Computed values

clean Au(111) single-crystal surface, ordered monolayer of the carboxylic acid C7H6O2 (R-COOH → RCOO* + ½ H2, R = phenyl), Γ = 3.92 molecules nm⁻², 2/cell
functional: r2SCAN+rVV10 on rev-vdW-DF2 geometries
remark: this kind of calculation missed its lab check; such changes were mostly too negative; without the herringbone reconstruction
ΔΦ: -0.91 eV

clean Rh(111) single-crystal surface, ordered monolayer of the thiol C6H6S (R-SH → RS* + ½ H2, R = phenyl), Γ = 4.6 molecules nm⁻², 2/cell
functional: rev-vdW-DF2
remark: this kind of calculation missed its lab check; such changes were mostly too negative
ΔΦ: -2.26 eV

unpassivated (110) face of rutile-structured TiO2, ordered monolayer of the amine C4H11N (R-NH2 → RNH2*, R = butyl), Γ = 5.23 molecules nm⁻², 2/cell
functional: BEEF-vdW on rev-vdW-DF2 geometries
remark: this kind of calculation missed its lab check; sensitive to the slab's thickness; such changes were mostly too negative; not every molecule is bonded to the surface
surface-dipole contribution to the work function change on coating (vacuum-level step, no band bending): -1.77 eV

α-Al2O3(1-102), hydroxylated with 4.1 singly coordinated (terminal) OH and 4.1 bridging OH per nm², ordered monolayer of the aminosilane C8H21NSi (O-H* + R-SiMe2(NMe2) → O-SiMe2R* + HNMe2, R = butyl), Γ = 2.05 molecules nm⁻², 1/cell
functional: rev-vdW-DF2
remark: this kind of calculation missed its lab check; such changes were mostly too negative
surface-dipole contribution to the work function change on coating (vacuum-level step, no band bending): 0.20 eV

bare monoclinic ZrO2(001), ordered monolayer of the thiol C6H6S (R-SH → RS* + H*, R = phenyl, H* on a surface anion), 3.73 molecules per nm², 1 per cell
functional: rev-vdW-DF2
remark: this kind of calculation missed its lab check; such changes were mostly too negative; the surface may rebuild to a lower form
surface-dipole contribution to the work function change on coating (vacuum-level step, no band bending): -1.07 eV

clean Cu(100) single-crystal surface, ordered monolayer of the alcohol C18H38O (R-OH → RO* + ½ H2, R = octadecyl), Γ = 5.26 molecules nm⁻², 2/cell
functional: BEEF-vdW on rev-vdW-DF2 geometries
remark: this kind of calculation missed its lab check; such changes were mostly too negative
ΔΦ: -1.16 eV

clean Ta(110) single-crystal surface, ordered monolayer of the phosphonic acid C10H6F17O3P (R-PO(OH)2 → RPO3* + H2, R = 1H,1H,2H,2H-perfluorodecyl), Γ = 3.26 molecules nm⁻², 1/cell
functional: optB88-vdW on rev-vdW-DF2 geometries
remark: this kind of calculation missed its lab check; such changes were mostly too negative; noisy by about 0.05 eV
ΔΦ: -0.83 eV

unpassivated (110) face of rutile-structured SnO2, ordered monolayer of the thiol C12H10S (R-SH → RS* + H*, R = biphenyl-4-yl, H* on a surface anion), Γ = 4.66 molecules nm⁻², 2/cell
functional: r2SCAN+rVV10 on rev-vdW-DF2 geometries
remark: this kind of calculation missed its lab check; sensitive to the slab's thickness; such changes were mostly too negative; may be far off, as the layer closes the slab's gap
surface-dipole contribution to the work function change on coating (vacuum-level step, no band bending): -2.09 eV

clean W(110) single-crystal surface, ordered monolayer of the carboxylic acid C12H24O2 (R-COOH → RCOO* + ½ H2, R = undecyl), Γ = 4.72 molecules nm⁻², 1/cell
functional: rev-vdW-DF2
remark: this kind of calculation missed its lab check; such changes were mostly too negative; a carboxylate has bent over, and binds through its carbon too
ΔΦ: -1.09 eV

bare AlN(10-10), ordered monolayer of the amine C6H7N (R-NH2 → RNH2*, R = phenyl), 2.59 molecules per nm², 2 per cell
functional: rev-vdW-DF2
remark: this kind of calculation missed its lab check; such changes were mostly too negative; protons moved, so the layer isn't quite the equation's product
surface-dipole contribution to the work function change on coating (vacuum-level step, no band bending): -0.84 eV

unpassivated (110) face of rutile-structured GeO2, ordered monolayer of the carboxylic acid C11H5F17O2 (R-COOH → RCOO* + H*, R = 1H,1H,2H,2H-perfluorodecyl, H* on a surface anion), Γ = 2.8 molecules nm⁻², 1/cell
functional: r2SCAN+rVV10 on rev-vdW-DF2 geometries
remark: this kind of calculation missed its lab check; sensitive to the slab's thickness; such changes were mostly too negative
surface-dipole contribution to the work function change on coating (vacuum-level step, no band bending): -1.25 eV

bare Pt(111), ordered monolayer of the phosphonic acid C7H9O3P (R-PO(OH)2 → RPO3H* + ½ H2, R = benzyl), 3.75 molecules per nm², 1 per cell
functional: rev-vdW-DF2
remark: this kind of calculation missed its lab check; such changes were mostly too negative; includes a rearrangement of the surface
ΔΦ: -2.00 eV

bare RuAl(110), ordered monolayer of the thiol C12H10S (R-SH → RS* + ½ H2, R = biphenyl-4-yl), 3.19 molecules per nm², 2 per cell
functional: optB88-vdW on rev-vdW-DF2 geometries
remark: this kind of calculation missed its lab check; r2SCAN+rVV10's magnetism here may be an artefact; such changes were mostly too negative; noisy by about 0.05 eV; a ring has leant over, and binds through its carbons
ΔΦ: -1.11 eV

bare ZrN(100), ordered monolayer of the amine C6H7N (R-NH2 → RNH2*, R = phenyl), 4.77 molecules per nm², 2 per cell
functional: r2SCAN+rVV10 on rev-vdW-DF2 geometries
remark: this kind of calculation missed its lab check; such changes were mostly too negative; its size may be too small, as electrons may leak into the layer
ΔΦ: -0.73 eV

bare Nb(110), ordered monolayer of the amine C4H11N (R-NH2 → RNH2*, R = butyl), 5.21 molecules per nm², 2 per cell
functional: r2SCAN+rVV10 on rev-vdW-DF2 geometries
remark: this kind of calculation missed its lab check; such changes were mostly too negative
ΔΦ: -2.99 eV

pristine (10-10) face of GaN, ordered monolayer of the sulfonic acid C8H18O3S (R-SO3H → RSO3* + H*, R = octyl, H* on a surface anion), Γ = 2.43 molecules nm⁻², 2/cell
functional: BEEF-vdW on rev-vdW-DF2 geometries
remark: this kind of calculation missed its lab check; such changes were mostly too negative
surface-dipole contribution to the work function change on coating (vacuum-level step, no band bending): -0.03 eV

clean Ni(111) single-crystal surface, ordered monolayer of the alkyne C12H5F17 (R-C≡CH → RCC* + ½ H2, R = 1H,1H,2H,2H-perfluorodecyl), Γ = 2.4 molecules nm⁻², 1/cell
functional: r2SCAN+rVV10 on rev-vdW-DF2 geometries
remark: this kind of calculation missed its lab check; such changes were mostly too negative
ΔΦ: -0.70 eV

clean Pd(111) single-crystal surface, ordered monolayer of the carboxylic acid C9H18O2 (R-COOH → RCOO* + ½ H2, R = octyl), Γ = 3.81 molecules nm⁻², 1/cell
functional: r2SCAN+rVV10 on rev-vdW-DF2 geometries
remark: this kind of calculation missed its lab check; r2SCAN+rVV10's magnetism here may be an artefact; such changes were mostly too negative
ΔΦ: -1.13 eV

clean Ag(111) single-crystal surface, ordered monolayer of the phosphonic acid C12H27O3P (R-PO(OH)2 → RPO3* + H2, R = dodecyl), Γ = 4.63 molecules nm⁻², 1/cell
functional: rev-vdW-DF2
remark: this kind of calculation missed its lab check; such changes were mostly too negative
ΔΦ: 0.45 eV

pristine (001) facet of monoclinic-phase HfO2, ordered monolayer of the phosphonic acid C11H23O3P (R-PO(OH)2 → RPO3H* + H*, R = undec-10-enyl, H* on a surface anion), Γ = 2.53 molecules nm⁻², 2/cell
functional: BEEF-vdW on rev-vdW-DF2 geometries
remark: this kind of calculation missed its lab check; such changes were mostly too negative; the surface may rebuild to a lower form; protons moved, so the layer isn't quite the equation's product; includes a rearrangement of the surface
surface-dipole contribution to the work function change on coating (vacuum-level step, no band bending): -1.80 eV

bare hexagonal La2O3(0001), ordered monolayer of the phosphonic acid C12H27O3P (R-PO(OH)2 → RPO3H* + H*, R = dodecyl, H* on a surface anion), 4.99 molecules per nm², 2 per cell
functional: optB88-vdW on rev-vdW-DF2 geometries
remark: this kind of calculation missed its lab check; such changes were mostly too negative; protons moved, so the layer isn't quite the equation's product; includes a rearrangement of the surface
surface-dipole contribution to the work function change on coating (vacuum-level step, no band bending): -0.17 eV

clean Ru(10-10) single-crystal surface, ordered monolayer of the amine C4H11N (R-NH2 → RNH2*, R = butyl), Γ = 4.36 molecules nm⁻², 1/cell
functional: BEEF-vdW on rev-vdW-DF2 geometries
remark: this kind of calculation missed its lab check; such changes were mostly too negative
ΔΦ: -2.70 eV

bare CoSi2(111), ending in a Si-Co-Si trilayer, ordered monolayer of the phosphonic acid C8H19O3P (R-PO(OH)2 → RPO3H* + ½ H2, R = octyl), Γ = 3.28 molecules nm⁻², 2/cell
functional: BEEF-vdW on rev-vdW-DF2 geometries
remark: this kind of calculation missed its lab check; such changes were mostly too negative; includes a rearrangement of the surface
ΔΦ: -2.30 eV

clean Al(111) single-crystal surface, ordered monolayer of the phosphonic acid C7H9O3P (R-PO(OH)2 → RPO3H* + ½ H2, R = benzyl), Γ = 4.84 molecules nm⁻², 2/cell
functional: rev-vdW-DF2
remark: this kind of calculation missed its lab check; such changes were mostly too negative; a thicker slab binds a little more weakly
ΔΦ: -1.69 eV